{"formula": "Mg2RhGa", "sg": "P63/mmc", "case": "neutral Ga-on-Rh antisite, 32-atom cell, from the pure elements", "xc": "DFT (r2SCAN)", "formation energy [eV]": 0.7}
{"formula": "tetragonal Sr2Pd4As3", "sg": "No. 119", "case": "(100) surface plane, film 8.5 angstroms in thickness", "xc": "DFT-PBEsol", "surface energy [J/m2]": 1.1}
{"formula": "Ca2C3", "sg": "Pnnm", "xc": "DFT (r2SCAN)", "hole mass (harmonic mean over directions) [m_e]": 1.380, "shear modulus (Hill average) [GPa]": 12.48, "Young's modulus (Hill average) [GPa]": 35.23, "Poisson's ratio (Hill average)": 0.411, "longitudinal speed of sound in a polycrystal [km/s]": 6.043, "transverse speed of sound in a polycrystal [km/s]": 2.347}
{"formula": "orthorhombic TaNb2Ge6", "sg": "No. 21", "xc": "DFT (r2SCAN)", "formation energy [eV/atom]": -0.3}
{"formula": "cubic ScHfIrPd", "sg": "No. 216", "case": "(110) surface plane, film 9.2 angstroms in thickness", "xc": "hybrid DFT (HSE06)", "calculated band gap [eV]": 0.0}
{"formula": "rhombohedral LiSn3BiTe5", "sg": "No. 160", "xc": "PET-OMAD-S (machine-learned potential)", "remark": "without LO-TO splitting", "highest zone-center phonon [cm-1]": 233}
{"formula": "orthorhombic Ti2In", "sg": "No. 63", "case": "(010) surface plane, film 14.4 angstroms in thickness", "xc": "MS-PBEl", "density of states within about 0.2 eV of the Fermi level [states/eV per atom]": 1.183}
{"formula": "Zn4O3S", "sg": "I-42m", "case": "(100) surface, 7.2 Å film", "xc": "DFT (r2SCAN)", "mean distance to the nearest neighbour [Å]": 1.903, "distance between the film's outermost nuclei [Å]": 5.795, "shortest distance between two atoms [Å]": 1.768}
{"formula": "orthorhombic BaTeS3", "sg": "No. 62", "xc": "DFT-PBEsol", "volume [Å³/atom]": 27}
{"formula": "Bi3SbTe6", "sg": "P21/m", "xc": "DFT (r2SCAN)", "formation energy [eV/atom]": -0.2}
{"formula": "orthorhombic Ti3IrO", "sg": "No. 63", "case": "(110) surface plane, film 5.7 angstroms in thickness", "xc": "hybrid DFT (HSE06)", "density of states within about 0.4 eV of the Fermi level [states/eV per atom]": 0.419}
{"formula": "trigonal TaW4Mo", "sg": "No. 164", "case": "neutral V_W defect (next to 3 Ta and 5 W), 36-atom simulation cell, with respect to the elemental phases", "xc": "DFT-PBEsol", "remark": "doubtful", "formation energy [eV]": 3.6}